1. ZnIn2Ga (P4/mmm): DFT (r2SCAN) per-atom electron population of the occupied Zn(3d) states 10, centroid of the occupied Zn 3d PDOS (E_F = 0) -7.69 eV, per-atom electron population of the occupied In(5s) states 1.3, centroid of the occupied In 5s PDOS (E_F = 0) -5.01 eV, per-atom electron population of the occupied In(5p) states 2.1, centroid of the occupied In 5p PDOS (E_F = 0) -3.93 eV
2. Nb3Ru4Sn (Pmma): DFT (r2SCAN) per-atom electron population of the occupied Nb(4d) states 4.0, centroid of the occupied Nb 4d PDOS (E_F = 0) -3.31 eV, per-atom electron population of the occupied Ru(4d) states 7.3, centroid of the occupied Ru 4d PDOS (E_F = 0) -3.15 eV, per-atom electron population of the occupied Sn(5s) states 1.2, centroid of the occupied Sn 5s PDOS (E_F = 0) -9.20 eV
3. ZrCoIrIn (F-43m): DFT (r2SCAN) per-atom electron population of the occupied In(5s) states 1.1, centroid of the occupied In 5s PDOS (E_F = 0) -6.82 eV, per-atom electron population of the occupied In(5p) states 2.5, centroid of the occupied In 5p PDOS (E_F = 0) -3.40 eV
4. CuNbO3Cl (P-1): r²SCAN+U per-atom electron population of the occupied Cu(3d) states 9.2, centre of gravity of the occupied Cu 3d states with respect to the top of the valence band -3.53 eV, per-atom electron population of the occupied Nb(4d) states 2.6, centre of gravity of the occupied Nb 4d states with respect to the top of the valence band -3.90 eV, per-atom electron population of the occupied O(2p) states 4.9, centre of gravity of the occupied O 2p states with respect to the top of the valence band -2.96 eV
5. Ba2NiPo3O12 (R-3m): DFT (r2SCAN) per-atom electron population of the occupied Ba(5p) states 6.0, centroid of the occupied Ba 5p PDOS (E_F = 0) -12.80 eV, per-atom electron population of the occupied Ni(3d) states 8.0, centroid of the occupied Ni 3d PDOS (E_F = 0) -2.64 eV, per-atom electron population of the occupied Po(6p) states 1.4, centroid of the occupied Po 6p PDOS (E_F = 0) -5.98 eV
6. Ba3LaB24 (P4/mmm): DFT (r2SCAN) per-atom electron population of the occupied Ba(5p) states 5.9, centroid of the occupied Ba 5p PDOS (E_F = 0) -12.80 eV, per-atom electron population of the occupied La(5d) states 1.6, centroid of the occupied La 5d PDOS (E_F = 0) -4.51 eV, per-atom electron population of the occupied La(4f) states 0.2, centroid of the occupied La 4f PDOS (E_F = 0) -2.89 eV
7. Tl6AtBr5 (C2/m): r²SCAN+rVV10 per-atom electron population of the occupied Tl(6s) states 1.9, centre of gravity of the occupied Tl 6s states with respect to the top of the valence band -4.10 eV, per-atom electron population of the occupied Tl(6p) states 0.8, per-atom electron population of the occupied At(6p) states 5.1, centre of gravity of the occupied At 6p states with respect to the top of the valence band -1.40 eV, per-atom electron population of the occupied Br(4p) states 5.4
8. TlNiAlF6 (P312): r²SCAN+U per-atom electron population of the occupied Tl(6s) states 1.9, centre of gravity of the occupied Tl 6s states with respect to the top of the valence band -1.43 eV, per-atom electron population of the occupied Tl(6p) states 0.3, centre of gravity of the occupied Tl 6p states with respect to the top of the valence band -3.50 eV, per-atom electron population of the occupied Ni(3d) states 8.1, centre of gravity of the occupied Ni 3d states with respect to the top of the valence band -1.93 eV
9. HfTiNb (C2/m): DFT (r2SCAN) per-atom electron population of the occupied Hf(5d) states 3.0, centroid of the occupied Hf 5d PDOS (E_F = 0) -1.58 eV, per-atom electron population of the occupied Ti(3d) states 2.8, centroid of the occupied Ti 3d PDOS (E_F = 0) -1.22 eV, per-atom electron population of the occupied Nb(4d) states 4.5, centroid of the occupied Nb 4d PDOS (E_F = 0) -1.55 eV
10. TbVO4 (I41/amd): DFT (r2SCAN) per-atom electron population of the occupied Tb(5d) states 1.1, centre of gravity of the occupied Tb 5d states with respect to the top of the valence band -2.57 eV, per-atom electron population of the occupied V(3d) states 2.9, centre of gravity of the occupied V 3d states with respect to the top of the valence band -2.98 eV, per-atom electron population of the occupied O(2p) states 4.8, centre of gravity of the occupied O 2p states with respect to the top of the valence band -1.91 eV
11. Y2Rh4AlGe3 (P-4m2): DFT (r2SCAN) per-atom electron population of the occupied Y(4d) states 1.9, centroid of the occupied Y 4d PDOS (E_F = 0) -2.64 eV, per-atom electron population of the occupied Rh(4d) states 8.4, centroid of the occupied Rh 4d PDOS (E_F = 0) -2.91 eV, per-atom electron population of the occupied Al(3p) states 2.0, centroid of the occupied Al 3p PDOS (E_F = 0) -3.59 eV
12. Fe10OF19 (P1): r²SCAN+U per-atom electron population of the occupied Fe(3d) states 6.1, centre of gravity of the occupied Fe 3d states with respect to the top of the valence band -3.68 eV, per-atom electron population of the occupied O(2p) states 5.2, centre of gravity of the occupied O 2p states with respect to the top of the valence band -3.23 eV, per-atom electron population of the occupied F(2p) states 5.7, centre of gravity of the occupied F 2p states with respect to the top of the valence band -5.65 eV
13. PdPt8In2 (Immm): DFT (r2SCAN) per-atom electron population of the occupied In(5p) states 2.0, centroid of the occupied In 5p PDOS (E_F = 0) -4.16 eV
14. C13H8AgF3N4O3S2 (P-1): r²SCAN+rVV10 per-atom electron population of the occupied F(2p) states 5.1, centre of gravity of the occupied F 2p states with respect to the top of the valence band -6.55 eV
15. Ag3PSe4 (I-42m): r²SCAN+rVV10 per-atom electron population of the occupied Ag(4d) states 9.8, centre of gravity of the occupied Ag 4d states with respect to the top of the valence band -3.53 eV, per-atom electron population of the occupied P(3p) states 2.9, per-atom electron population of the occupied Se(4p) states 4.6, centre of gravity of the occupied Se 4p states with respect to the top of the valence band -3.12 eV
16. Li2CePN (I4/mcm): DFT (r2SCAN) per-atom electron population of the occupied Ce(5d) states 2.2, centre of gravity of the occupied Ce 5d states with respect to the top of the valence band -2.42 eV, per-atom electron population of the occupied Ce(4f) states 1.0, centre of gravity of the occupied Ce 4f states with respect to the top of the valence band -0.79 eV, per-atom electron population of the occupied P(3p) states 4.1, centre of gravity of the occupied P 3p states with respect to the top of the valence band -1.29 eV